r2SCAN on r2SCAN+rVV10 geometries run on hydroxylated α-Al2O3(0001) termination with 15.3 μ-OH/nm², O atom (in C4H10AlO; bonded to C and Al; accepting an H bond from O) of the adsorbed product of the step O-H* + AlMe2(OiPr) → O-AlMe(OiPr)* + CH4, coverage 0.73 × 10¹⁴ cm⁻² (remark: the product may have lower forms) finished: adsorbate's gain of Bader electrons with the core hole (which overstates the charge transfer) = 0.14